Computed values

According to DFT-PBEsol, trigonal In5GaP6 in No. 156 (+1.5% uniaxial strain along [0001], other dimensions held) has a calculated bandgap energy of 0.38 eV.

At the PET-MAD-S 1.6+D3(BJ) (machine-learned potential) level, tetragonal Ba2Hf2N3F3 in No. 115 shows a bulk modulus B of 129 GPa.

At the vdW-DF-cx level, SrAl2Se4 in Cccm shows an effective mass of electrons of 0.21 m_e.

At the rev-vdW-DF2 level, trigonal Ti2S3Se in No. 156 shows a formation energy of -1.38 eV per atom.

At the DFT (LDA) level, cubic NaBaZrTaO6 in No. 216 (remark: doubtful) shows a directionally averaged hole effective mass (harmonic mean) of 1.432 m_e.

According to MACE-MPA-0 (machine-learned potential), cubic HfCoSi in No. 216 (remark: without LO-TO splitting) has a highest phonon wavenumber at q = 0 (without LO–TO splitting) of 286 1/cm.

According to DFT (LDA), ferroelectric LiTaO3 (+1% uniaxial strain along [11-20]) has an effective mass of electrons of 0.91 m_e.

At the DFT-PBE level, hexagonal La7Ni3 in No. 186 (+2% biaxial strain in the (10-10) plane, other dimensions held) shows a density of states within about 0.4 eV of the Fermi energy of 1.215 states/eV per atom, a strain-induced change in total energy of 5.881 meV per atom and a mean in-plane normal stress in the tension-positive convention of 1.575 GPa.

At the DFT-r2SCAN level, cubic Cs2RbInF6 in No. 225 shows a calculated bandgap energy of 6.36 eV.

According to DFT-PBEsol, delta-HfN (-2.4% biaxial strain in the (001) plane) has a wavenumber of the lowest-lying optical phonon at the Brillouin zone centre (negative if imaginary) of 483.6 1/cm.

At the GFN1-xTB (tight binding) level, rhombohedral SnSi4C3Ge2 in No. 160 shows a cell volume per atom of 15.9 Å³/atom.

At the DFT-PBE level, tetragonal InGaBi2 in No. 115 (remark: without LO-TO splitting) shows a highest phonon wavenumber at q = 0 (without LO–TO splitting) of 165 1/cm.

According to DFT-PBE, monoclinic MgHfSi2O7 in No. 5 has a formation energy of -2.97 eV per atom.

At the DFT-PBEsol level, orthorhombic HfTa3O8 in No. 47 shows a longest O–X distance (X = first-shell neighbor) of 2.084 angstrom.

According to SCAN, orthorhombic CaCuOTe in No. 47 has a density of states within about 0.2 eV of the Fermi energy of 0.347 states/eV per atom and a mean Fermi velocity ⟨vF⟩ of 4.681 10⁵ m/s.

According to DFT-PBE, trigonal InGaPSb in No. 156 (+1.2% biaxial strain in the (0001) plane) has a perpendicular strain ε⊥ along the (0001) normal of -0.470 %.

At the DFT-PBE level, cubic Cr3PtN in No. 221 shows a cell volume per atom of 11.3 Å³/atom.

According to DFT-PBE, a 2D sheet of ScCl3 (remark: doubtful) has a directionally averaged hole effective mass (harmonic mean) of 1.315 m_e.

According to DFT-PBEsol, orthorhombic Pb2TeS in No. 74 has a formation energy of -0.26 eV per atom.

At the PBE+U level, tetragonal Na2LiCrO3 in No. 136 shows a lattice parameter a of 9.124 angstrom and a lattice constant c of 4.466 angstrom.

According to DFT-PBEsol, CoTa2O6 in P42/mnm (spins alternating (001) planes) has a max. atomic spin moment ms of 2.541 μB and an energy relative to the ferromagnetically initialized state of 7.84 meV per Co atom.

At the BLYP level, monoclinic HfTiMo2 in No. 10 (at 1.5 GPa) shows a density of states within about 0.2 eV of the Fermi energy of 1.113 states/eV per atom.

At the PET-MAD-S 1.6 (machine-learned potential) level, PbZnSe2 in I4/mcm shows a cell volume per atom of 23.7 Å³/atom.

According to PET-MAD-S 1.6 (machine-learned potential), 6H-SiC in No. 186 (started as P63mc (form 2)) has a ΔE relative to P63mc (form 1) of -1.83 meV per atom.

At the PBE+D3(BJ) level, monoclinic W4SeTe7 in No. 6 shows a density of states within about 0.4 eV of the Fermi energy of 0.285 states/eV per atom.

At the PET-MAD-S 1.6 (machine-learned potential) level, NiAl5 in Immm (at 1.5 GPa) shows a cell volume per atom of 15.0 Å³/atom.

According to DFT (LDA), CuPt-ordered InGaAs2 has a formation energy of -0.24 eV per atom.

According to MACE-MPA-0 (machine-learned potential), tetragonal Pb2NbRuO6 in No. 123 has a cell volume per atom of 13.5 Å³/atom.

At the PET-MAD-S 1.6+D3(BJ) (machine-learned potential) level, trigonal Sn4S7Se in No. 156 shows a modulus of rigidity (Hill average) of 22.38 GPa, a Young's modulus E in the Hill approximation of 56.49 GPa, an elastic modulus C11 of 127.5 GPa, an elastic modulus C12 of 43.81 GPa, an elastic modulus C13 of 12.98 GPa and an elastic modulus C33 of 37.24 GPa.

According to GFN1-xTB (tight binding), orthorhombic GeSi2 in No. 44 (+0.8% biaxial strain in the (001) plane) (remark: without LO-TO splitting) has a highest phonon wavenumber at q = 0 (without LO–TO splitting) of 427 1/cm.

According to DFT-PBE, BaSrMg4As4 in P-3m1 has an effective mass of electrons of 0.48 m_e.

At the HSE06@PBE level, cubic Ba2ZnTeO6 in No. 225 (-1% biaxial strain in the (001) plane) shows a calculated direct band gap of 2.400 eV.